Computed values

* PtPdSi(1 1 0) slab (F-43m), 8.1 Å thick layer: DFT-PBEsol density of electronic states g(E) within roughly 0.2 eV on either side of the Fermi level 0.465 states/eV per atom
* HfZrSe2Te2 (C2/m), isolated sheet, 2-layer slab: PBE+D3(BJ) work function 4.9 eV
* Cu2Ga2Se3S (I4/mmm): DFT-PBEsol formation energy from the elements -0.3 eV atom⁻¹
* InGaAlAs3(0 1 0) slab (Imm2), 6.2 Å thick layer: DFT-PBE mean distance to the closest neighbouring atom 2.525 angstrom, extent of the slab's atomic coordinates along the surface normal 4.776 angstrom, separation of the closest pair of atoms 2.472 angstrom
* Cs2Rb2Cl3Br (Pmm2), neutral point defect Va_Cl (next to 2 Br, 4 Cl, 4 Cs and 4 Rb), 32-atom supercell at +0.8% (100) epitaxial strain, {110} in tetragonal indexing: DFT-PBE net spin magnetic moment per cell 1 μ_B, maximum atom-resolved spin moment 0.019 μ_B
* InGaAl4N6 (Cm), neutral point defect Va_Al (site 4 of 4), 36-atom host supercell: revTPSS net spin magnetic moment per cell 3 μ_B, maximum atom-resolved spin moment 0.441 μ_B
* PdAu(1 1 0) slab (P4/nmm), 4.0 Å thick layer: DFT (r2SCAN) work function 5.4 eV
* BeZnSe2 (P3m1), Br substituting for Se (next to 3 Be and 1 Zn), 1 in 18: revPBE (remark: doubtful) net spin magnetic moment per cell 0.001 μ_B, maximum atom-resolved spin moment 0.000 μ_B
* Mg16O15N (Im-3m): DFT-PBEsol maximum atom-resolved spin moment 0.436 μ_B
* Pt3Pd2(10-11) slab (R-3m), 7.1 Å thick layer: EAM (force field) specific surface energy 2.2 J/m²
* Pb3SnO4 (Pmm2), isolated sheet, 2-layer slab: HSE06@PBE calculated band gap 2.2 eV
* IrPt3Si4 (Pm), point defect Sb_Si (site 4 of 4), site fraction 1/16: PET-OMat-S (machine-learned potential) energy of substitution 1.7 eV
* TaNb2Cr3N6 (P31m): PET-OMat-S (machine-learned potential) aggregate shear-wave velocity VS 2.358 km s⁻¹, θD from elastic constants 347.2 K
* GaAlSb2 (R3m), (11-20) surface, 4.4 Å film: DFT (LDA) (remark: doubtful: it includes the strain energy of another functional's geometry) specific surface energy 0.6 J/m²
* CuGaPCl(11-20) slab (R3m), 7.7 Å thick layer: RPBE valence band maximum below the vacuum level 5.4 eV
* TiSSe (P3m1), isolated sheet, 2-layer slab: PBE+D3(BJ) (remark: doubtful) work function 5.5 eV
* InGaSSe (R3m), isolated sheet, 4-layer slab: r²SCAN+D3(BJ) (remark: doubtful) valence band maximum below the vacuum level 6.4 eV
* Cu2As (P4/nmm), P substituting for As, 12.5% P: DFT-PBEsol density of electronic states g(E) within roughly 0.4 eV on either side of the Fermi level 0.302 states/eV per atom
* TaNbCN(11-20) slab (P3m1), 6.0 Å thick layer: DFT-PBE specific surface energy 2.7 J/m²
* 3R-MoSe2, isolated sheet, 2-layer slab: PBE+D2 valence band maximum below the vacuum level 5.1 eV
* Cu2O (Pn-3m), (111) surface, 4.9 Å film: DFT-PBEsol electron affinity (EA) 4.5 eV [experiment: Cu2O (Pn-3m): electron affinity = 3.1 eV (approximate value)]
* KPd2O3 (R-3m), neutral point defect Va_O, 24-atom host supercell: DFT-PBEsol mean radial displacement of the defect's first coordination shell (positive outward) -0.081 angstrom, maximum host-atom displacement 0.158 angstrom
* rocksalt ThS(1 1 0) slab, 6.0 Å thick layer: r²SCAN+SOC work function 3.1 eV [experiment: ThS (Fm-3m): work function = 3.4 eV (Richardson value, A = 100 A/cm2K2, thermionic emission)]
* PtNiSi2 (Pmn2_1): PET-OMat-S (machine-learned potential) volume per atom 14 Å³ per atom
* WMoTe3S, isolated sheet: DFT-PBE (remark: doubtful) work function 4.3 eV
* Ir2P (Fm-3m), (111) surface, 16.1 Å film: DFT-PBE (remark: doubtful) density of electronic states g(E) within roughly 0.2 eV on either side of the Fermi level 0.324 states/eV per atom
* ScInO3 (R-3), neutral Sc vacancy, 40-atom cell: DFT (r2SCAN) net spin magnetic moment per cell 2.999 μ_B, maximum atom-resolved spin moment 0.580 μ_B
* Pt2CoNiCu4Al8 (Fmm2): MACE-MPA-0 (machine-learned potential) aggregate shear-wave velocity VS 2.155 km s⁻¹, θD from elastic constants 306.7 K
* MgZnGe2O6 (C2/c): DFT-PBEsol calculated band gap 2.4 eV
* 4H-SnS2, isolated sheet, 1 monolayer: PBE+D3(BJ) energy of cleavage 0.3 J/m²
* ordered Hf0.5Zr0.5C (R-3m): DFT-PBE (remark: doubtful: it includes the strain energy of another functional's geometry) formation energy from the elements -1.0 eV atom⁻¹
* Pb, (0001) surface slab, ≈15 Å thick, Pb → Cd substitution at the outermost Pb sites: DFT-PBE density of electronic states g(E) within roughly 0.2 eV on either side of the Fermi level 0.658 states/eV per atom